We ran rev-vdW-DF2 on CHOH adsorbed on Rh(211) precovered with 5.6 Cl per nm² (1.07 nm² cell) and found that its shortest bond from adsorbate C to surface Rh is 2.02 Å, its C-H bond length within the adsorbate is 1.10 Å, its C-O bond length within the adsorbate is 1.34 Å and its O-H bond length within the adsorbate is 0.99 Å.